The (100) facet of BaIrPtGa2 (space group P4/nmm, no. 129) (film 6.6 angstroms in thickness) was studied in optB88-vdW (remark: doubtful: it includes the strain energy of another functional's geometry), where its surface energy equals 1.2 J m-2. The (11-20) facet of Hf4SnC2Se (space group P-6m2, no. 187) (film 8.4 angstroms in thickness) was studied in r2SCAN meta-GGA, where its surface energy equals 2.1 J m-2. Within r2SCAN meta-GGA, the (10-10) facet of La3ZnIn2 (space group P-3m1, no. 164) (film 14.1 angstroms in thickness) is found to have a surface energy of 0.9 J m-2. The (101) facet of AgAlSe2 (silver aluminum selenide) (space group P4_2/m, no. 84) (film 17.2 angstroms in thickness) was studied in SevenNet-l3i5 (machine-learned potential), where its surface energy equals 0.3 J m-2. The (010) facet of Pt2B (space group Fddd, no. 70) (film 6.4 angstroms in thickness) was studied in HSE06 hybrid DFT (remark: doubtful: it includes the strain energy of another functional's geometry), where its surface energy equals 1.6 J m-2. The (110) facet of Cu2HgGeS2Se2 (space group Fmm2, no. 42) (film 14.0 angstroms in thickness) was studied in DFT (PBEsol), where its surface energy equals 0.6 J m-2. Within DFT (PBEsol), the (010) facet of Ca6SeTe5 (space group C2/m, no. 12) (film 13.2 angstroms in thickness) is found to have a surface energy of 0.7 J m-2. Within EAM (force field), the (100) facet of CuAl2-type Ta2Ni (space group I4/mcm, no. 140) (film 12.3 angstroms in thickness) is found to have a surface energy of 2.5 J m-2. Within r²SCAN+rVV10, the (001) facet of NbPtSi (space group Pnma, no. 62) (film 3.7 angstroms in thickness) (remark: doubtful: it includes the strain energy of another functional's geometry) is found to have a surface energy of 2.4 J m-2. The (100) facet of GaAl2BN4 (space group I-4, no. 82) (film 6.3 angstroms in thickness) was studied in HSE06 hybrid DFT (remark: doubtful: it includes the strain energy of another functional's geometry), where its surface energy equals 5.2 J m-2. The (100) facet of CaPdNiP2 (space group I-4m2, no. 119) (film 4.0 angstroms in thickness) was studied in r2SCAN meta-GGA, where its surface energy equals 1.0 J m-2. Within PET-OMat-S (machine-learned potential), the (001) facet of CrGe2 (space group Pnma, no. 62) (film 16.3 angstroms in thickness) is found to have a surface energy of 1.6 J m-2. The (110) facet of TiNbPdZn (space group P4mm, no. 99) (film 7.9 angstroms in thickness) was studied in r²SCAN+D3(BJ), where its surface energy equals 2.3 J m-2. Within r²SCAN+D3(BJ)-ATM, the (11-20) facet of SrTa2O6 (strontium metatantalate) (space group P-31m, no. 162) (film 7.9 angstroms in thickness) is found to have a surface energy of 1.2 J m-2. The (110) surface of SrPo (space group Fm-3m) (11.9 Å film) was studied in PET-MAD-S 1.6 (machine-learned potential), where its surface energy equals 0.6 J m-2. The (10-11) facet of Ir3Zn2 (space group R-3m, no. 166) (film 9.4 angstroms in thickness) was studied in r2SCAN meta-GGA (remark: doubtful: it includes the strain energy of another functional's geometry), where its surface energy equals 2.3 J m-2. Within SCAN+rVV10, the (100) surface of CsLiMgS2 (space group I-4m2) (4.2 Å film) (remark: doubtful: it includes the strain energy of another functional's geometry) is found to have a surface energy of 0.5 J m-2. The (11-20) facet of BaAgP (space group P6_3/mmc, no. 194) (film 4.4 angstroms in thickness) was studied in SevenNet-l3i5 (machine-learned potential), where its surface energy equals 0.6 J m-2. Within HISS+SOC, the (110) facet of Fr2NiCl6 (space group Fm-3m, no. 225) (film 7.3 angstroms in thickness) (remark: doubtful: it includes the strain energy of another functional's geometry) is found to have a surface energy of 0.1 J m-2. The (110) facet of TiSnS4 (space group Imma, no. 74) (film 7.5 angstroms in thickness) was studied in revTPSS (remark: doubtful: it includes the strain energy of another functional's geometry), where its surface energy equals 0.3 J m-2. Within DFT (PBEsol), the (11-20) facet of CsY2TlSe4 (space group P-6m2, no. 187) (film 4.1 angstroms in thickness) is found to have a surface energy of 0.4 J m-2. Within EAM (force field), the (100) facet of PtPd6Ag2 (space group C2/m, no. 12) (film 12.4 angstroms in thickness) is found to have a surface energy of 1.6 J m-2. Within MACE-MPA-0 (machine-learned potential), the (110) facet of Ti3CoZn2 (space group P4/mmm, no. 123) (film 8.5 angstroms in thickness) is found to have a surface energy of 1.7 J m-2. The (110) surface of Ni2MnIn (space group Fm-3m) (8.4 Å film) was studied in DFT (PBEsol), where its surface energy equals 1.6 J m-2.